MACE-MPA-0 (machine-learned potential) run on ZrCuAg intermetallic (space group P4/nmm, no. 129) (remark: doubtful: it relaxed to a cell whose proportions differ from the given one's by over 8%) finished: minimum optical phonon frequency ω_min at the Γ point (imaginary modes negative) = 74.70 cm^-1
rVV10 run on LuBrI2 (space group P21/m), +1.5% biaxial strain in the (010) plane, other dimensions held finished: minimum optical phonon frequency ω_min at the Γ point (imaginary modes negative) = 30.19 cm^-1